Computed values

Ag5Te3 (I4/mcm) / r2SCAN+rVV10 / formation energy from the elements: -0.01 eV/atom
HfGeS3 (Pnma) / r2SCAN+rVV10 (remark: without LO-TO splitting) / top zone-centre optical mode: 345 cm^-1
spinel MnFe2O4 (Fd-3m) / r2SCAN+U / fraction of the positive contribution to thermal expansion canceled by modes with negative Grüneisen parameters at room temperature (r2SCAN+U): 6 % / α<sub>V</sub>/3 (r2SCAN+U, full QHA, 300 K): 6.5 ppm/K / largest principal coefficient of thermal expansion α<sub>max</sub> at room temperature from r2SCAN+U: 6.4 ppm/K / lowest principal coefficient of thermal expansion at room temperature from r2SCAN+U: 6.4 ppm/K / minimum axial CTE at room temperature from r2SCAN+U: 6.4 ppm/K; vs observed: linear thermal expansion coefficient = 12.5 10⁻⁶/K (spinel, mean value)
orthorhombic CuInSeS (#24) / r²SCAN / D<sub>calc</sub>: 5.26 g/cm³ / energy relative to the most stable decomposition products: 5 meV per atom / cohesion energy: 3.54 eV/atom
tetragonal Mg<sub>2</sub>MnPd<sub>6</sub> (#136) / r2SCAN, with independent particles / optical constant k of the film at 365 nm: 2.57 / film refractive index at 365 nm: 1.82
CsCl-type MgAg / r²SCAN / D<sub>calc</sub>: 6.11 g/cm³ / energy relative to the most stable decomposition products: -30 meV per atom / cohesion energy: 2.51 eV/atom / DOS at the Fermi level: 0.27 per eV per atom; vs observed: density = 6.05 g/cm³ (beta', single crystal, 250 K)
rhombohedral BiFeO<sub>3</sub> (#161) / r2SCAN+U / theoretical minimum vertical gap between the valence and conduction bands: 2.70 eV
TmCuAl (P-62m) / r²SCAN / K<sub>0</sub>: 95 GPa
La4Ti3O12 (R-3) / r²SCAN / magnetic moment per atom: 0.00 Bohr magnetons per atom
Mn2CoSn3 (Cmmm), (010) surface / r²SCAN / specific surface energy: 0.99 J/m²
monoclinic Cu<sub>2</sub>HgGeTe<sub>2</sub>Se<sub>2</sub> (#5) / HSE / phonon mean free path at 50% cumulative lattice thermal conductivity at room temperature (BTE, HSE06): 82.9 nm / 4ph share of the total scattering rate of heat-carrying phonons at room temperature (HSE06 phonon BTE): 20.0 %
CaTe (F-43m), temperature: 300 / Boltzmann equation in the hybrid HSE06 / average κ<sub>L</sub> at room temperature (HSE06, BTE): 4.40 W/m-K / lattice thermal conductivity along the least conductive direction at room temperature (BTE, HSE06): 4.40 W/m-K / anisotropy factor κ<sub>lat</sub>(max)/κ<sub>lat</sub>(min) at room temperature from the BTE with the HSE06 hybrid functional: 1.00 / mean relative phonon linewidth at room temperature (BTE, HSE06): 1.46 %